Calculated properties

| Crystal | Space group | Case | Method | Computed band gap [eV] |
|---|---|---|---|---|
| SrAt2 (strontium astatide) | P-3m1 | same cell size and shape as CaAt2 | DD-RSH-CAM | 4.72 |